{"compound": "amorphous InGaZnO₄ bearing 6.9 OH groups per square nanometer", "system": "surface Ga atom (bonded to 4 O; 1.7 Å below the adsorbate-free surface's top heavy atom) beside the adsorbed product of the step O-In(acac)2* + H2O → O-In(OH)(acac)* + Hacac (earlier: In(acac)3 binds at O-H and loses acac as Hacac), surface concentration Γ = 0.86 nm⁻²", "method": "r²SCAN on r²SCAN+rVV10 geometries", "remark": "one small patch, and a learned potential made the glass; the surface is metastable, as it has a lower form; the product may have lower forms", "Ga Bader charge (ground state) [e]": 1.89, "net Bader charge of the core-ionized gallium atom, core-hole charge included [e]": 2.28}
{"compound": "HfN", "space_group": "Fm-3m", "system": "dissolved Pd, rich limits set by the pure elements or spontaneous vacancies, ignoring other compounds", "method": "PBEsol on r²SCAN geometries", "remark": "not checked against measurements", "equilibrium Ea for interstitial diffusion from the ground-state site, Hf-rich [eV]": 6.81, "equilibrium Ea for interstitial diffusion from the ground-state site, N-rich [eV]": 7.99}
{"compound": "atomic Cl adsorbed on Al/Cu-terminated η2-CuAl(001) (axes b < c < a)", "method": "optB88-vdW//rev-vdW-DF2", "remark": "the same calculation in rev-vdW-DF2 missed its lab check", "adsorption energy (negative values indicate binding) [eV]": -4.10, "E_form using HCl gas and H₂ gas as references [eV]": -1.89}
{"compound": "amorphous indium gallium zinc oxide with an atomic ratio of In:Ga:Zn = 2:1:3", "system": "In atom (bonded to 5 O; 3.68 Å from the defect) at interstitial H (charge -1; as a hydroxyl; nearest metals Zn at 2.5 Å, Zn at 2.5 Å, In at 2.7 Å, Ga at 2.7 Å and Zn at 3.2 Å)", "method": "r2SCAN", "remark": "such values missed their lab check, which had only other elements; a learned potential made the glass; it may ionize in a larger cell; metals trap two of the electrons, and in HSE06 such forms are almost never as stable as charge +1", "indium-115 quadrupolar coupling C_Q [MHz]": -145, "EFG tensor asymmetry": 0.78}
{"compound": "interstitial H atom in amorphous InGaSnZnO of composition In:Ga:Sn:Zn = 2:1:1:2", "method": "HSE06 (relaxed in HSE06)", "remark": "a learned potential made the glass; not checked against measurements; only 9 of 18 sites gave a value; in r2SCAN it would probably ionise first at some sites; a larger cell would probably lower r2SCAN's barrier at most sites", "site-to-site standard deviation of the minimum single-hop barrier from metal-bound H to a hydroxyl, q = -1 [eV]": 0.37}
{"compound": "SiH₃(NiPr₂) adsorbed on hydroxylated wurtzite ZnO(0001) with 5.6 bridging OH per nm²", "system": "molecular adsorbate, areal density 0.92 nm⁻²", "method": "ωB97M-V//r²SCAN+rVV10", "remark": "not checked against measurements; the slab has an unscreened polarization field; at best metastable, as a reacted form is lower in r2SCAN+rVV10; a bond of the surface opens", "E_ads (negative for stable adsorption) [eV]": -1.25}
{"compound": "diamond cubic Si", "space_group": "Fd-3m", "system": "As on Si's site next to Te on Si's site, in its lowest form at each charge", "method": "DD-r²SCAN", "relaxation volume ΔV_rel of the +1 charge state, Fermi energy at the valence band edge [Å^3]": 15.4, "relaxation volume for q = +1, EF at the CBM [Å^3]": 12.7, "sensitivity of the defect formation energy to biaxial tensile strain in the (001) plane, charge state +1, electron chemical potential at the VBM [meV/%]": -121, "strain sensitivity of the defect formation energy under [110] uniaxial tensile stress, signed minimum over orientations (q = +1, Fermi level at VBM) [meV/%]": -85, "formation energy change per unit tensile strain under [110] uniaxial stress, highest value over orientations, q = +1, EF at the valence band maximum [meV/%]": -28}
{"compound": "4H-SiC", "system": "defect pair of S at the C position and a vacancy on the Si sublattice, charge-state-specific ground-state geometry", "method": "HSE06", "remark": "the spin is unsure; its two charges lie on unlike sites or axes; not checked against measurements", "(1+/0) CTL above the VBM [eV]": 1.34, "pressure coefficient of the (+1/0) charge transition level with respect to the valence band edge [meV/GPa]": -5, "pressure coefficient of the energy separation from the (+1/0) level up to the CBM [meV/GPa]": 7}
{"compound": "adsorbed MoOF₄ on Mo(110) with preadsorbed Zn at 14.3 atoms/nm²", "system": "A = 1.12 nm²", "method": "r²SCAN+rVV10//rev-vdW-DF2", "remark": "the same calculation in rev-vdW-DF2 missed its lab check on clean surfaces; it may split as it lands; it binds differently on the clean surface", "adsorption energy relative to that on the clean surface (positive = destabilized) [eV]": 2.24}
{"compound": "pristine copper (110) substrate", "system": "C atom (in C6H5CoO; bonded to O and Co, and to 2 Cu of the surface) of the adsorbed product of the step CoCp(CO)2 → Co(C5H5)(CO)* + CO*, surface concentration Γ = 0.93 nm⁻²", "method": "RPBE ΔSCF on r²SCAN+rVV10 geometries", "remark": "its lab check passed, but had no case like this; the product may have lower forms", "C 1s binding energy (referenced to the Fermi level, calibrated to one measured line) [eV]": 285.57}
{"compound": "the reactant complex of the gas-phase protolysis NbH3Cp2 + HCOOH → NbH3(HCOO)Cp + CpH", "system": "singlet", "method": "ωB97M-V//ωB97X-D3(BJ)", "remark": "not checked against measurements", "H(298 K) − ΣH(free reactants, 298 K) [kJ/mol]": -36.4}
{"compound": "simulation model 2 of a non-crystalline SiO₂ layer over non-crystalline InGaZnO₄", "system": "O vacancy with added H (charge +1; 0.1 Å into the amorphous SiO2 from the interface; nearest its centre are H at 0.0 Å, Si at 1.5 Å and O at 2.4 Å) in a stack", "method": "PBEsol on HSE06 geometries", "remark": "atoms' shifts narrowly missed their lab check; one small model of the interface; includes a wider rearrangement of the stack", "defect-induced In 3d BE shift in the initial-state approximation (one atom, 3.0 Å from the defect center) [eV]": 0.40, "defect-induced O 1s BE shift in the initial-state approximation (one atom, 3.0 Å from the defect center) [eV]": 0.29, "defect-induced Zn 2p BE shift in the initial-state approximation (one atom, 3.1 Å from the defect center) [eV]": 0.35, "initial-state Si 2p core-electron binding energy shift (ΔCEBE) induced by the defect on one atom lying 3.3 Å from its centre, the lower in value of 2 classes at that radius [eV]": 0.18, "initial-state Si 2p BE shift due to the defect for the atom with the higher of 2 distinct values 3.3 Å from its center [eV]": 0.30, "defect-induced O 1s BE shift in the initial-state approximation (one atom, 3.4 Å from the defect center) [eV]": 0.51}
{"compound": "gas-phase dissociation MgCp(CF3) → MgCp + CF3", "method": "ωB97M-V//ωB97X-D3(BJ)", "remark": "not checked against measurements", "D_0 [eV]": 3.14}
{"compound": "amorphous Ga-Zn-O with Ga:Zn = 1:2", "system": "Zn atom (bonded to 4 O; to 5 O without the defect; 3.70 Å from the defect) at an O vacancy (charge 0; the missing O was bonded to 1 Ga and 3 Zn; nearest metals Zn at 1.4 Å, Zn at 1.8 Å, Zn at 1.8 Å, Ga at 3.2 Å and Zn at 3.2 Å)", "method": "LAK on r²SCAN geometries", "remark": "such values missed their lab check; a learned potential made the glass; includes a lasting rearrangement of the glass; the sign means little, as η is near 1", "zinc-67 quadrupolar coupling C_Q [MHz]": -27.6}
{"compound": "Ta5N6", "space_group": "P63/mcm", "system": "C trapped at a vacancy of Ta, the lowest of the inequivalent Ta sites, C next to 1 N, host N/Ta displaced off the lattice sites", "method": "r2SCAN", "remark": "the real crystal is probably full of vacancies, unlike this ideal one; rough, from a coarse k-mesh", "trace of the relaxation volume tensor [Å^3]": 5.8}
{"compound": "WS₂", "space_group": "No. 194", "system": "2H phase, sheared along [1̄21̄0] on (101̄0), remaining stresses zero", "method": "rev-vdW-DF2", "remark": "past the first instability in r2SCAN+rVV10", "true shear stress at a shear strain of 14% [GPa]": 10.8, "true shear stress at a shear strain of 17.5% [GPa]": 12.0, "true shear stress at a shear strain of 21% [GPa]": 12.3, "true shear stress at a shear strain of 24.5% [GPa]": 11.9}
{"compound": "splitting of surface-bound MoOCl₄ into adsorbed MoCl₄ and one oxygen adatom on the silicon-terminated (112) face of tetragonal MoSi₂ precovered with 5.6 iodine atoms per square nanometer", "system": "A = 1.24 nm²", "method": "RPBE//rev-vdW-DF2", "remark": "the barrier may be too high, as the path starts above the reactants' lowest state; the surface itself rearranges; the layer rearranges into a higher form than its reference, and a lower one may exist; the search may have missed a lower arrangement of the layer; any barrier to entering the layer is left out", "transition-state energy relative to the gas-phase reactant [eV]": 3.07}
{"compound": "CoSi₂", "space_group": "No. 225", "system": "decohesion at a (111) layer of fluorine atoms substituting for silicon, fluorite-type structure, 2.05 F per nm² (1 per 4 primitive surface cells), charge-neutral cell, cleaved between atomic planes 1.53 Å apart, Si-terminated on both sides", "method": "r2SCAN", "remark": "not checked against measurements", "segregation energy per F atom from the bulk to the relaxed fracture surface (negative for an embrittler) [eV]": -1.86, "relative shift of the relaxed separation work from the pure-crystal value [%]": -18.1, "relaxed cleavage energy (sum over both faces) [J m⁻²]": 2.75}
{"compound": "reaction Cu(P(CH3)3)(Cp)* → Cu(Cp)* + P(CH3)3* on Al-terminated θ-CuAl2(001) precovered with 21.9 Cu per nm²", "system": "A = 1.83 nm²", "method": "r²SCAN+rVV10//rev-vdW-DF2", "remark": "the same calculation in rev-vdW-DF2 missed its lab check on clean surfaces' barriers; the layer has a lower arrangement that the search missed; the layer is metastable", "transition-state energy relative to the gas-phase reactant [eV]": -2.97, "transition-state destabilization relative to the clean surface, both energies referenced to the gas (positive = less stable) [eV]": -1.59}
{"compound": "bixbyite In2O3", "space_group": "Ia-3", "system": "Au on In's site, charge +1, spin 1/2, on the In site with 6 O at a mean 2.18 Å, about Ci symmetry, nucleus: In with 6 O at 2.12 to 2.27 Å, 3.38 Å from the atom with the most spin, mean of 2 alike", "method": "DD-PBE0 on HSE06 geometries", "remark": "this charge is never the stable one", "integrated spin magnetization in the atom's Voronoi volume [electrons]": -0.001}
{"compound": "the transition state of the gas-phase insertion WF6 + GeH2 → W(GeH2F)F5", "system": "singlet path, step 2 of 2", "method": "ωB97X-V", "magnitude of the imaginary wavenumber [cm⁻¹]": 118, "Hirshfeld charge of the first reactant fragment [e]": -0.29}
{"compound": "grain boundary diffusion of O along the Σ5 (210)[001] symmetric tilt grain boundary in fcc Ag", "method": "r2SCAN", "remark": "this method missed its lab check", "segregation energy from the Ag lattice interior, most stable bulk site as reference (negative = stable segregation) [eV]": -0.57}
{"compound": "bare (101) surface of anatase TiO₂", "system": "Co atom (bonded to 7 C) of intact adsorbed CoCp(CO)2, surface concentration Γ = 0.86 nm⁻²", "method": "r²SCAN ΔSCF on r²SCAN+rVV10 geometries", "remark": "its lab check passed, but had no case like this; its calibration, in a metal, may not carry over; less sure for a transition metal in a compound", "Co 2p3/2 core-level binding energy (CLBE, from the surface's pre-adsorption vacuum level, aligned to one measured peak) [eV]": 786.32}
{"compound": "the aqueous conversion of [Sc(SO4)2(H2O)4]⁻ (pentagonal bipyramidal, singlet, ligand bound by 3 sulfuryl O) to [Sc(SO4)2(H2O)4]⁻ (octahedral, singlet, ligand bound by 2 sulfuryl O)", "system": "ligand, in any protonation state: sulfate", "method": "r²SCAN-D4/SMD//B3LYP-D4 with no outer waters", "remark": "not checked against measurements", "change in standard Gibbs free energy at 25 °C [kJ/mol]": 5.9}
{"compound": "amorphous indium gallium zinc oxide with an atomic ratio of In:Ga:Zn = 1:4:1", "system": "Ga atom (bonded to 4 O; 3.62 Å from the defect) at an O vacancy (charge +2; the missing O was bonded to 2 Ga and 1 Zn; nearest metals Ga at 2.3 Å, Zn at 2.4 Å, Ga at 2.6 Å, Ga at 3.5 Å and Ga at 3.6 Å)", "method": "r2SCAN", "remark": "such values missed their lab check; a learned potential made the glass", "C_Q(⁷¹Ga) [MHz]": 6.9, "EFG tensor asymmetry": 0.85}
{"compound": "Sc₂O₃ (amorphous)", "system": "one H2 molecule, guest stationary in the most stable position of one cell, its centre 2.07 Å from the nearest atom of the empty glass, nearest guest–host pair H–O at 1.84 Å", "method": "r²SCAN+rVV10", "remark": "a learned potential made the glass; for the intact gas, which may also react with the glass", "highest harmonic frequency from the guest-only partial Hessian [cm⁻¹]": 4010, "ω_harm of the guest (2nd highest mode, fixed host) [cm⁻¹]": 1240, "3rd highest harmonic frequency from the guest-only partial Hessian [cm⁻¹]": 800, "4th highest harmonic normal-mode frequency of the gas species with the glass network fixed [cm⁻¹]": 690, "5th highest harmonic normal-mode frequency of the gas species with the glass network fixed [cm⁻¹]": 600, "6th highest harmonic normal-mode frequency of the gas species with the glass network fixed [cm⁻¹]": 560}
{"compound": "gaseous SiH(vinyl)", "system": "name: hydrido(vinyl)silicon", "method": "binary-encounter-Bethe (BEB) theory on G0W0 levels//ωB97X-D3(BJ)", "remark": "not checked against measurements", "electron energy at which the ionization cross section peaks [eV]": 62}
{"compound": "one C atom on free-standing monolayer 1H-WSe₂ lacking two Se atoms, one from each face and as near each other as possible", "method": "transition-state theory on RPBE-D3(0) on r²SCAN+rVV10 geometries", "remark": "not checked against measurements; bonds of the sheet break open; only between two bound sites, not for getting free; rough, by a factor of ten or more; no tunnelling", "lg(k_cross/s⁻¹) for the barrier through the sheet (from the landing site, 25 °C)": 6.9, "lg(k_cross/s⁻¹) for the barrier through the sheet (from the landing site, 400 °C)": 10.3}
{"compound": "monoclinic ZrO₂", "system": "Rh at the Zr position, charge +1, spin 1, about C1 symmetry, nucleus: O with 4 Zr at 2.14 to 2.29 Å, 3.71 Å from the atom with the most spin", "method": "HSE06", "¹⁷O principal hyperfine coupling constant (smallest in magnitude) [MHz]": -0.77, "¹⁷O principal hyperfine coupling constant (middle by magnitude) [MHz]": -1.00, "oxygen-17 hyperfine interaction tensor eigenvalue farthest from zero [MHz]": -3.87, "core spin-polarisation contribution to A_iso(¹⁷O) [MHz]": 0.79}
{"compound": "cluster of 6 Rh atoms on the bare (010) surface of α-MoO₃", "system": "lowest-lying isomer found, unreacted with the support", "method": "rev-vdW-DF2", "remark": "the same calculation in r2SCAN+rVV10 missed its lab check; includes a change of depth between the clusters", "E_4 + E_2 − EN (adsorbed clusters, N the total number of atoms) [eV]": 0.55}
{"compound": "amorphous MgAl2O4", "system": "reaction Al-O + HF → Al-F + H-O of one molecule with one Al-O bond, at one 1.73 Å bond picked as typical, with the attacked Al bonded to 4 O, and the leaving O to 2 Al and 2 Mg at angles of 118°, 127° and 130° to the bond", "method": "PBE0-D3(BJ) on r²SCAN+rVV10 geometries", "remark": "a learned potential made the glass; the molecule falls apart with no barrier; the attacked bond doesn't fully break", "computed Γ-point band gap of the product supercell [eV]": 6.03}
{"compound": "AlN", "space_group": "No. 186", "system": "ordered substitutional alloy with Y occupying 1/4 of the Al sites, wurtzite-type, uncharged Al₃YN₄ cell in space group P3m1 with full (0001) monolayers of Y", "method": "r2SCAN", "remark": "a plane has slipped, so the cell is no longer wurtzite; good to about 1 Å³", "volume change per Y atom relative to the pure host [Å^3]": 10.8}